First-principles data

At the HSE06 on r2SCAN+rVV10 geometries level, m-phase Hf₀.₅Zr₀.₅O₂ (P21/c) with a titanium content of 6.25% of all cations (in-plane cell vectors of the polar phase's (111) plane scaled by -1% biaxial strain, own orientation of lowest energy, one special quasi-random Hf₁₅Zr₁₅Ti₂O₆₄ cell) (remark: not checked against measurements; the monoclinic phase is strongly distorted) shows a calculated Eg (counting any defect levels) of 5.01 eV.
At the DD-r2SCAN level, Ge on Zr's site in monoclinic ZrO2 (space group P21/c) (net spin 0 μB at charge 0 and 1 μB at charge -1) (remark: one charge is never the lowest (negative U)) shows a configuration coordinate displacement ΔQ for the 0/-1 transition of 4.84 amu^½ Å and a maximum atomic displacement between charge states 0 and -1 of 0.55 Å.
According to ωB97M-V//ωB97X-D3(BJ), the dissociation of CFClBrI⁻ into CFBrI and Cl⁻ in the gas phase (remark: not checked against measurements) has a dissociation energy D_0 of 1.23 eV.
At the DFT-r2SCAN level, the 11 O atoms (those within 4 Å of the defect) at an O vacancy holding one H (charge -1; as H on metal; the missing O was bonded to 1 In, 1 Ga and 2 Zn; nearest metals Ga at 1.9 Å, Zn at 2.0 Å, Zn at 2.3 Å, In at 2.9 Å and Zn at 3.5 Å) in a-InGaZnO (In:Ga:Zn = 1:3:6) (remark: not checked against measurements; a learned potential made the glass; it may ionize in a larger cell; metals trap two of the electrons, and in HSE06 such forms are almost never as stable as charge +1; without the cell's charged background, about 0.2 eV higher per unit of positive charge) shows a mean initial-state chemical shift in O 1s binding energy with respect to the same sites in the defect-free host of 0.00 eV.
According to HSE06 at r2SCAN's lattice, the (Al_Ga–Hᵢ) defect complex in wurtzite GaN (space group P6₃mc) (charge -1, Cs symmetry, local vibrational mode: the 2nd highest of 6) has a harmonic wavenumber of 1483 cm⁻¹.
According to r2SCAN+rVV10, pseudomorphic Pt on a WSe₂ monolayer has an ε∥ vs. own fcc (111) (+ tensile, − compressive) of 18.9 %.
At the DFT-HSE06 level, a peroxide-type STH defect (q = +2) in a-InGaZnO (In/Ga/Zn = 3/1/2) (localized within a few Å of a VBM O site, initially with d(O–Ga) = 1.97 Å and d(O–Zn) = 1.97, 2.01, 2.03 Å) (remark: a learned potential made the glass; not checked against measurements, and a related check on crystals missed; a single hole may be bound too weakly; one site in one model) shows an effective correlation energy U of -0.59 eV.
According to HSE06 + Boltzmann transport with a constant relaxation time, Rb3Cu8S6 (space group C2/m) (r2SCAN structure, axes b < c < a) (remark: the same calculation in r2SCAN missed its lab check on Hall coefficients for a constant mean free path; so anisotropic that a polycrystal's value can lie far from the mean) has an orientationally averaged weak-field ordinary Hall coefficient at 295 K of -8.79 ×10⁻¹⁰ m³/C.
At the r2SCAN+rVV10 level, rutile TiO2 with 1 Hf for Ti in 8 formula units ((110) film clamped to the lattice of MoO2, space group Cm) (remark: not checked against measurements; for one orientation of the dopants) shows an average length of the bonds to titanium of 1.915 Å, a shortest Ti bond length of 1.811 Å, an effective number of nearest neighbors around Ti of 5.4, a largest titanium shift from the ideal position of 0.30 Å, an average length of the bonds to hafnium of 2.043 Å and a shortest Hf bond length of 2.017 Å.
According to optB88-vdW//PBE0-D3(BJ), the gas-phase reaction Ru(Me-amd)2(CO)2 → Ru(Me-amd)2(CO) + CO (Me-amd: N,N'-dimethylacetamidinate) (remark: the same calculation in ωB97M-V missed its lab check) has a molar reaction enthalpy at 298 K of 200.6 kJ mol⁻¹.
At the ωB97X-D3(BJ) level, gaseous GaMe3(NH3)⁺ (doublet, cation of: amminetrimethylgallium) shows a highest Hirshfeld spin population on one methyl ligand of 0.76 and a Hirshfeld spin population on the NH3 ligand of 0.01.
According to B3LYP-D4/C-PCM, the intermediate in the aqueous cleavage of the B-O bond of [B(OH)F2-OSiH3]⁻ (a cluster model of borosilicate glass) by OH⁻ (3 further explicit waters, etchant at 1 mol/L, dissociative path; at this point: with the bond broken and nothing in its place) (remark: continuum solvation is poor at so high a charge) has a B(central)–O(leaving) bond length of 5.242 Å.
At the r2SCAN on r2SCAN+rVV10 geometries level, a free-standing (100) film of 5 cation layers cut from brookite (Pbca) TiO2 (indexed on a 9.2 × 5.4 × 5.1 Å cell, bare) (remark: not checked against measurements; these methods wrongly put other TiO2 phases below rutile) shows an energy above the bulk P42/mnm rutile phase of 380.0 meV per cation and an E_rel of the parent bulk (ref. bulk rutile, P42/mnm) of -28.7 meV per cation.
At the CCSD(T)//ωB97X-D3(BJ) level, SOBr⁻ formation by electron attachment to gas-phase SOBr₂ with loss of a neutral bromine atom (remark: not checked against measurements; a ground state's spin is unsure) shows a thermochemical threshold at 0 K of -0.49 eV.
At the LAK on r2SCAN geometries level, an O atom (bonded to 4 In; 3.97 Å from the defect) at interstitial H (charge -1; as a hydroxyl; nearest metals In at 2.6 Å, In at 2.7 Å, In at 2.8 Å, In at 2.9 Å and In at 3.1 Å) in amorphous In-Ga mixed oxide with a molar In-to-Ga ratio of 3:1 (remark: such values missed their lab check; a learned potential made the glass; it may ionize in a larger cell; metals trap two of the electrons, and in HSE06 such forms are almost never as stable as charge +1) shows a C_Q(¹⁷O) of -1.77 MHz.
According to HSE06 on r2SCAN geometries, an O atom (bonded to 2 In and 1 Ga; to 1 In, 1 Ga and 1 Zn without the defect; 3.72 Å from the defect) at an O vacancy (charge 0; the missing O was bonded to 2 In and 1 Zn; nearest metals In at 1.8 Å, In at 1.9 Å, Zn at 2.0 Å, Ga at 3.0 Å and Zn at 3.4 Å) in InGaZnO₄ (amorphous, quench rate = 3 K/ps) (remark: such values missed their lab check; a learned potential made the glass) has a C_Q(¹⁷O) of 5.47 MHz.
According to RPBE ΔSCF on r2SCAN+rVV10 geometries, a C atom (bonded to O and W; one of 4 alike) of intact adsorbed W(CO)6 on bare NiAl(110) (coverage 1.08 per nm²) (remark: its lab check passed, but had no case like this; at best metastable, as a reacted form is lower) has an EB(C 1s) (EF = 0, calibrated to one experimental line) of 286.01 eV.
At the DFT-r2SCAN level, a Ga atom (neighbours O at 1.83, 1.85, 1.88 and 1.90 Å; nearest metal Ga at 3.05 Å; 4.72 Å from the defect) at an O vacancy (charge +1; the missing O was bonded to 3 Ga; nearest metals Ga at 1.7 Å, Ga at 1.9 Å, Ga at 2.3 Å, In at 3.5 Å and Ga at 3.7 Å) in amorphous In-Ga oxide (In:Ga = 1:5) (remark: not checked against measurements; a learned potential made the glass; this method's Ga and In couplings were 30 to 70% too small in two measured radicals; the isotropic part lacks core polarization; this form is never the stable one in HSE06) shows a ⁶⁹Ga isotropic HFC constant of 41.5 MHz, a smallest-magnitude principal value of the ⁶⁹Ga hyperfine tensor of 39.0 MHz, an intermediate-magnitude ⁶⁹Ga A-tensor principal component of 39.2 MHz and a largest-magnitude principal component of the gallium-69 hyperfine interaction of 46.4 MHz.
According to optB88-vdW//r2SCAN+rVV10, the reaction MoO2Br2 → MoO2Br2(HO)* (in which the surface's Si-O bond parts, with what it took from the surface in brackets) on OH- and NH-terminated β-Si₃N₄(0001) (6.0 OH/nm², 6.0 NH/nm²) (1.50 nm² supercell) (remark: not checked against measurements; the slab has a lower form) has an annealed-surface reaction energy, separated reactants to adsorbed products of -0.56 eV.
At the RPBE//PBE0-D3(BJ) level, the gas-phase reaction Hf(CH3O)(MeCp)2(CH3) → Hf(CH3O)(MeCp)(CH3) + MeCp (remark: not checked against measurements) shows a molar reaction enthalpy at 298 K of 281.6 kJ mol⁻¹.
According to HSE06 (partly with r2SCAN force constants) + T-matrix and Boltzmann transport, Hᵢ in zinc-blende GaAs (space group F-43m) (1×10²⁰ cm⁻³ of defects in the -1 charge state, neglecting phonon-carrier scattering) (remark: the same calculation in r2SCAN missed its lab check on dopants that give free carriers; the defect's scattering is probably a little low; from a small supercell, whose images affect the defect strongly) has a thermal conductivity (lattice part, 200 K) of 35.2 W/(m·K), a thermal conductivity (lattice part, 400 K) of 20.3 W/(m·K) and a thermal conductivity (lattice part, 600 K) of 14.3 W/(m·K).
According to r2SCAN on HSE06 geometries, Agᵢ in low quartz (SiO₂) (charge 0, spin 1/2, about C2 symmetry, nucleus: O with 2 Si at 1.62 to 1.63 Å, 2.96 Å from the atom with the most spin, mean of 2 alike) (remark: this charge is never the stable one) has a CQ(¹⁷O) of -5.10 MHz and a Voronoi atomic spin population ρ of 0.013 electrons.
At the ωB97M-V//ωB97X-D3(BJ) level, the gas-phase dissociation Nb(NtBu)F2⁻ → NbF2 + NtBu⁻ (remark: not checked against measurements) shows a dissociation energy D_0 of 6.09 eV.
According to ωB97M-V/SMD//B3LYP-D4, Si–N bond cleavage by F⁻ in the silicon nitride cluster model Si(OH)₃-NHSiH₃ in aqueous solution (associative pathway, 3 additional explicit waters, etchant concentration 1 mol/L) (remark: this method missed its lab check; in ωB97M-V/SMD it lies below a neighboring minimum, so is no barrier from that side) has a TS3 free energy referenced to the free reactants (H transfer, 25 °C) of 59.0 kJ mol⁻¹.